According to PBEsol, a neutral vacant nickel site (Va_Ni) (next to 2 Ir, 2 Ni and 6 Si) in Ir3Ni5Si8 in #8 (32-atom host supercell) has a density of states within about 0.4 eV of the Fermi level of 0.259 states/eV per atom.